PBE run on ordered Zn0.5Cd0.5Ge0.5Si0.5O3 (R3, #146) finished: density = 5.820 g/cm³, mean distance to the nearest neighbour = 1.880 Å, lattice constant a = 5.008 Å, mean distance from Cd to its 3 nearest neighbours = 2.194 Å
PBEsol run on AuCuLi2O2 (Fmmm, #69) (remark: doubtful) finished: hole mass (harmonic mean over directions) = 5.385 m_e
RPBE run on Mg4ZnO5 (Immm), (001) surface, 14.9 Å film finished: ionization energy = 4.12 eV
PET-OMat-S (machine-learned potential) run on PdNiSi2 (Pmn21), (100) surface, 5.1 Å film finished: surface energy = 1.30 J/m²
HSE06@PBE run on ordered W0.5Mo0.5O3 (Pmn2_1, #31), ultrathin sheet, 1 layer thick (remark: doubtful) finished: electron affinity = 7.05 eV
LDA run on wurtzite MgTe, biaxially strained by -0.75% in the (0001) plane finished: calculated widest gap near the Fermi level = 2.159 eV, calculated gap between filled and empty levels = 2.159 eV; vs observed: unstrained MgTe (β, wurtzite, P63mc): band gap 3.49 eV (direct)
r2SCAN run on ordered Ta0.8Nb0.2N (P-6m2, #187) finished: lattice constant a = 2.943 Å, lattice constant c = 14.43 Å
PBEsol run on RbC2N3 (Pbcm, #57), (0 1 0) surface, film thickness 9.8 Å finished: surface energy = 0.09 J/m²
PBEsol run on BaAgAs (P63/mmc), neutral As vacancy, 24-atom cell, from the pure elements finished: formation energy = 3.06 eV
LDA run on Y4HfZrSi2O14 (Cm) finished: formation energy = -3.71 eV per atom
PW91 run on Pb4C3Ge (P3m1, #156), (11-20) surface, film thickness 9.8 Å finished: ionization energy = 4.23 eV
r2SCAN run on Ru3OsB8 (Amm2, #38), Mn replacing Ru (MnRu) (site 2 of 2), sublattice concentration 1/9 finished: density of states within about 0.4 eV of the Fermi level = 0.202 states/eV per atom
r2SCAN+D3(BJ) run on BiBaO2Cl (Cmcm, #63), (1 0 0) surface, film thickness 11.6 Å finished: ionization energy = 6.23 eV
LDA run on RuPd2NiGe2 (P-4m2), (001) surface, 6.4 Å film finished: work function = 5.04 eV
LDA run on BiY3Cl12 (Im-3m, #229) finished: volume = 35.2 Å³ per atom
PET-MAD-S 1.6 (machine-learned potential) run on Ba2GeSi (Amm2), neutral Ba vacancy (next to 8 Ba, 4 Ge and 3 Si), 28-atom cell, from the pure elements finished: formation energy = 2.14 eV
PBE run on ordered PdTe0.75S1.25 (R3, #146) finished: formation energy = -0.21 eV per atom
GLLB-SC run on Si2Se3S (C2) finished: calculated band gap = 4.25 eV
PET-OMat-S (machine-learned potential) run on ordered Ga0.5Al0.5P0.5Sb0.5 (R3m, #160) finished: shear modulus (Hill average) = 30.98 GPa, Young's modulus (Hill average) = 78.48 GPa, elastic constant C11 = 97.94 GPa, elastic constant C12 = 33.12 GPa, elastic constant C13 = 31.28 GPa, elastic constant C33 = 118.3 GPa
r2SCAN+D3(BJ) run on wurtzite AlN (P6_3mc, #186) (remark: doubtful: it includes the strain energy of another functional's geometry) finished: formation energy = -1.73 eV per atom; vs observed: formation enthalpy -318 kJ/mol (298.15 K)
LDA run on VP, thin (10-10)-oriented layer, ca. 8 Å thick, outermost phosphorus exchanged for arsenic (remark: doubtful) finished: work function = 5.01 eV
PBE run on NbSe2 (P63/mmc), sheet, 2 layers finished: density of states within about 0.2 eV of the Fermi level = 0.850 states/eV per atom
PET-OMAD-S (machine-learned potential) run on ordered Sn0.375Si0.625 (P-43m, #215) finished: shear modulus (Hill average) = 30.99 GPa, Young's modulus (Hill average) = 80.04 GPa, highest zone-centre vibration of the computed cell = 418.1 cm⁻¹, energy of mixing from Si and Sn in the Fd-3m structure = 132.1 meV/atom
PBE run on ordered InSb0.25As0.75 (P-43m, #215) (remark: doubtful: the k-mesh, or the interpolation on it, may be too coarse) finished: shear modulus (Hill average) = 17.10 GPa, Young's modulus (Hill average) = 45.56 GPa, Poisson's ratio (Hill average) = 0.332, Vickers hardness (empirical estimate) = 2.582 GPa, longitudinal speed of sound in a polycrystal = 3.569 km/s, transverse speed of sound in a polycrystal = 1.789 km/s